DFT results

LAK on r2SCAN geometries gives an O atom (bonded to 4 In; 3.62 Å from the defect) at an O vacancy (charge 0; the missing O was bonded to 3 In and 1 Ga; nearest metals In at 1.9 Å, In at 2.0 Å, In at 2.5 Å, Ga at 2.5 Å and Ga at 2.9 Å) in am-InGaZnO4 (remark: such values missed their lab check; a learned potential made the glass) a quadrupole coupling C_Q of ¹⁷O of -1.68 MHz.